## CH2ClF (P21)
r2SCAN+rVV10 results
splitting of the top two valence bands: 0.00 eV

## hexagonal MoSe4V (No. 187)
r2SCAN+rVV10 results
V atomic magnetic moment μ(V): 1.03 Bohr magnetons

## tetragonal GaMn3Ni4 (No. 139)
r2SCAN results
free-carrier plasma energy without interband screening: 5.81 eV
minimum principal-axis bare plasma energy ħω_p,min: 5.55 eV
lowest plasmon energy: 14.66 eV
LSPR quality factor −ε′/ε″ (λ = 633 nm): 0.02
α_s (opaque sample): 41 %
luminous transmittance of a 10 nm thick film: 31 %

## Eu2SeAt2 (R-3m)
r2SCAN+rVV10 shifted to the HSE06 gap results
calculated onset–gap separation (E_onset − E_gap): 0.25 eV
energy at which direct absorption first reaches 10 per micrometre: 1.93 eV
linear absorption coefficient (direct transitions, 589 nm): 30 per μm
ideal solar cell efficiency for a 0.5 μm thick absorber with direct absorption only: 20.7 %

## cubic TaTiV4 (No. 216)
r2SCAN results
colour parameter L*: 85
a* value: -4
CIELAB b*: 4
CIELAB chroma C*: 6

## monoclinic C4H4ClN3 (No. 14)
HSE06 results
calculated minimum direct band gap: 4.70 eV
calculated band-gap energy (incl. SOC): 4.61 eV

## orthorhombic GaGe3Hf2 (No. 38)
r2SCAN results
average Bader volume of Hf: 14.4 Å³
average Bader volume of Ga: 16.9 Å³
average Bader volume of Ge: 20.0 Å³

## rhombohedral C2CuNaO6 (No. 148)
r2SCAN results
average on-site plus induced spin moment μ_s per Cu: 2 Bohr magnetons